Within AM05, CsRb3F4 (Pm-3m) (remark: doubtful: it includes the strain energy of another functional's geometry) is found to have an energy of mixing from RbF and CsF in the Fm-3m structure of 10.46 meV/atom.